Calculated properties

* CoNi2Pd2 (R3m): r2SCAN meta-GGA (remark: doubtful: it includes the strain energy of another functional's geometry) heat of formation 0.08 eV per atom
* ordered W0.75Mo0.25Se3 (P4mm): WC (remark: doubtful: it includes the strain energy of another functional's geometry) heat of formation 0.21 eV per atom
* RbYCdN2 (Ima2): DFT (PBE) (remark: doubtful: it includes the strain energy of another functional's geometry) heat of formation -0.41 eV per atom
* MoSi2C3 (Imm2): rSCAN (remark: doubtful: it includes the strain energy of another functional's geometry) heat of formation 0.17 eV per atom
* InGa2P2As (Cm): r2SCAN+D3(BJ) (remark: doubtful: it includes the strain energy of another functional's geometry) heat of formation -0.43 eV per atom
* Ag2PbGeSe4 (Ama2): r2SCAN meta-GGA heat of formation -0.35 eV per atom
* ZnSe (zinc(II) selenide) (P4/nmm): DFT-LDA (remark: doubtful: it includes the strain energy of another functional's geometry) heat of formation -0.47 eV per atom; vs experimental value: ZnSe (F-43m): formation enthalpy = -163 kJ/mol (298 K)
* MnI2 (manganese diiodide), 2D sheet: MACE-MPA-0 (machine-learned potential) (remark: not the ground state) heat of formation -0.65 eV per atom
* ordered Sn0.25Si0.75O2 (P3): TPSS (remark: doubtful: it includes the strain energy of another functional's geometry) heat of formation -2.50 eV per atom
* Bi2Sr2CaCu2O8 (I4/mmm): PBE+D3(BJ) heat of formation -1.71 eV per atom
* Pb3Zr2Se7 (I4/mmm): DFT (PBE) (remark: doubtful: it includes the strain energy of another functional's geometry) heat of formation -0.69 eV per atom
* ordered AlAs0.5Sb0.5 (R3m): DFT-LDA (remark: doubtful: it includes the strain energy of another functional's geometry) heat of formation -0.26 eV per atom